Simulation summary

r²SCAN with a full core hole run on amorphous InGaZnO4 (cooled at 270 K/ps), O atom (neighbours Ga at 1.93 Å (which has 5 O), Zn at 2.04 Å (4 O), In at 2.19 Å (6 O), In at 2.22 Å (6 O)), defect-free, quenched sample 4, 1 eV broadening, energy scale calibrated to ZnO's measured peak (remark: not checked against measurements; a learned potential made the glass) finished: maximum cross-section σ_max of the 1st of 2 O K-edge absorption peaks = 1.29 Mb, σ_abs at O K-edge peak 2 of 2 = 0.85 Mb